DFT results

r²SCAN+U+rVV10 predicts that the CsMo3Cl7(11-20) surface (P-31c) has a specific surface energy of 0.22 J m⁻².